According to r2SCAN, SrFeRhAs2 (I-4m2, tetragonal) has a net moment of 0.00 μB per atom. At the r2SCAN level, Ba2SrCa7 (Cmmm) shows a net moment of 0.02 μB per atom. According to r2SCAN+U, Cu3B6O12·H2O (Fdd2) has a net moment of 0.08 μB per atom. At the r2SCAN level, Fe5Ir (Cmmm, orthorhombic) shows a net moment of 2.45 μB per atom. According to r2SCAN, Yb2MnH6 (Fm-3m, cubic) has a net moment of 0.11 μB per atom. According to r2SCAN, Ta2V3Cr (R-3m, rhombohedral) has a net moment of 0.00 μB per atom. According to r2SCAN+U, NaPu2F9 (Cc, monoclinic) has a net moment of 0.67 μB per atom. At the r2SCAN+rVV10 level, Sr6As2PSe (P21/c, monoclinic) shows a net moment of 0.10 μB per atom. According to r2SCAN+rVV10, C12H16Cl2N4Ni (P21/c, monoclinic) has a net moment of 0.06 μB per atom. According to r2SCAN+U+rVV10, NaAgMn2Br6 (R3, rhombohedral) has a net moment of 0.00 μB per atom. According to r2SCAN+rVV10, MnSAt (Pmmn, orthorhombic) has a net moment of 0.00 μB per atom. According to r2SCAN+rVV10, Ag5MnTe6 (C2/m, monoclinic) has a net moment of 0.31 μB per atom. At the r2SCAN+U level, GdMo5O8 (P21/c, monoclinic) shows a net moment of 0.00 μB per atom. According to r2SCAN+U, NaCaNpBr6 (P-31c, trigonal) has a net moment of 0.44 μB per atom. According to r2SCAN, Ce4Ge5Si2 (P2/m, monoclinic) has a net moment of 0.00 μB per atom. At the r2SCAN level, La5Cu2Al (I4/mcm, tetragonal) shows a net moment of 0.09 μB per atom.